- NiAg2Zn3 (space group Cmmm, No. 65): r2SCAN wavelength (dip in reflectance) 530 nm, reflectance (dip in reflectance) 49 %
- AgPuBr4 (space group C2/m, No. 12): r2SCAN+rVV10 electrons per atom (filled shells, Ag 4d) 9.9, band centre from the valence band top (filled shells, Ag 4d) -2.59 eV, electrons per atom (filled shells, Pu 6d) 1.9, electrons per atom (filled shells, Pu 5f) 5.3, band centre from the valence band top (filled shells, Pu 5f) -0.55 eV, electrons per atom (filled shells, Br 4p) 5.3
- Cs2CdGeS4 (space group Fddd, No. 70): r2SCAN+rVV10 shifted to the HSE06 gap refractive index at 589 nm (along a) 2.15, refractive index at 589 nm (along b) 2.03, refractive index at 589 nm (along c) 2.02
- Ti2NbMo2 (space group R-3m): r2SCAN shear modulus 57.1 GPa, Young's modulus 155 GPa, Poisson ratio 0.35, density 7.69 g/cm³, hydrostatic bulk modulus 177 GPa, universal anisotropy index 0.45
- RbBe2B2O4(BO3) (space group Pmn21, No. 31): r2SCAN mean Bader basin volume (Rb) 26.0 Å³, mean Bader basin volume (Be) 1.4 Å³, mean Bader basin volume (B) 1.7 Å³, mean Bader basin volume (O) 16.2 Å³
- NbNi9In2 (space group P4/mmm, No. 123): r2SCAN plasma frequency 2.51 eV, rms Fermi velocity 2.28 ×10⁵ m/s, resistivity times mean free path 23.0 ×10⁻¹⁶ Ω m², lowest plasma frequency 2.11 eV, highest plasma frequency 2.68 eV, resistivity times mean free path along best axis 20.9 ×10⁻¹⁶ Ω m²
- NaCa2Cl5 (space group Cmcm, No. 63): r2SCAN+rVV10 mean Bader charge (Na) 0.89 e, mean Bader charge (Ca) 1.60 e, mean Bader charge (Cl) -0.82 e
- La(CN2)F (space group Cmcm): GW (G0W0@r2SCAN) quasiparticle weight at valence top 0.79, quasiparticle weight at conduction bottom 0.81
- Ca5FeSi6O18 (space group P-1): r2SCAN+U mean Bader basin volume (Ca) 12.0 Å³, mean Bader basin volume (Fe) 10.1 Å³, mean Bader basin volume (Si) 2.8 Å³, mean Bader basin volume (O) 16.6 Å³
- In2GaSn3 (space group Cmmm, No. 65): r2SCAN nearest neighbours (Ga–Sn) 2.92 Å, nearest neighbours (In–Sn) 3.27 Å
- L21 Pd2HfAl: r2SCAN absorption of a small sphere in water (400 to 700 nm) 22 μm²/μm³, absorption of a small sphere in water (700 to 1350 nm) 6.2 μm²/μm³
- stillwellite-type BaBPO5: HSE06 theoretical band gap 7.53 eV
- KPSeS2 (space group Immm, No. 71): r2SCAN+rVV10 hole mass (along a) 0.67 m_e, hole mass (along c) 1.2 m_e, hole mass (along b) 3.3 m_e
- Sc7Ge2Te2 (space group Imm2, No. 44): r2SCAN log moment slope with log volume 1.42, hydrostatic bulk modulus 76.9 GPa
- BaTh2P3 (space group P63/mmc, No. 194): r2SCAN+rVV10 theoretical band gap with spin-orbit coupling 0.00 eV
- Sb2P5O16 (space group Pc, No. 7): r2SCAN mean Bader charge (Sb) 2.42 e, mean Bader charge (P) 3.87 e, mean Bader charge (O) -1.51 e
- Y6Te2S (space group C2/m, No. 12): HSE06 theoretical band gap 0.00 eV
- ZnGa (space group C2/m): r2SCAN plasma frequency 8.82 eV, rms Fermi velocity 13.4 ×10⁵ m/s, resistivity times mean free path 9.03 ×10⁻¹⁶ Ω m², lowest plasma frequency 8.10 eV, highest plasma frequency 10.08 eV, resistivity times mean free path along best axis 7.19 ×10⁻¹⁶ Ω m²
- Zr3InN (space group C2/m): r2SCAN mean Bader charge (Zr) 1.07 e, mean Bader charge (In) -1.21 e, mean Bader charge (N) -1.99 e
- Ba2CdP2 (space group Cmc21, No. 36): r2SCAN+rVV10 electron density of states mass 0.26 m_e, effective density of conduction states at 300 K 3.4e+18 per cm³, distance to the next conduction band 0.53 eV, hole mass 0.55 m_e, hole density of states mass 0.61 m_e, effective density of valence states at 300 K 1.2e+19 per cm³
- NaAuUSe3 (space group Cmcm, No. 63): r2SCAN+rVV10 shifted to the HSE06 gap refractive index at long wavelengths 2.69, electronic permittivity 7.21, refractive index at 589 nm 3.02, birefringence at long wavelengths 0.236, birefringence at 589 nm 0.475, onset of direct absorption at 1 per μm 1.98 eV
- AgGaAl (space group P3m1, No. 156): r2SCAN mean Bader basin volume (Ag) 19.7 Å³, mean Bader basin volume (Ga) 18.2 Å³, mean Bader basin volume (Al) 12.2 Å³
- Sc6CuAs2 (space group P-62m): r2SCAN volume 20.1 Å³ per atom
- BaPd3As2 (space group C2/m, No. 12): r2SCAN electrons per atom (filled shells, As 4p) 3.8, band centre from the Fermi level (filled shells, As 4p) -3.73 eV